Computed values

* magnesium monoxide (MgO) in P6$_{3}$mc, (11$\bar{2}$0) facet, film thickness 4.9 Å: vdW-DF (remark: doubtful: it includes the strain energy of another functional's geometry) E$_{surf}$ 1.54 J/m^2; vs experimental value: MgO (Fm-3m): surface energy = 1.2 J/m² (single crystal, solid-vapour)
* Ag$_{2}$GeS$_{3}$(010) slab in Cc, film thickness 6.0 Å: HSE06 E$_{surf}$ 0.35 J/m^2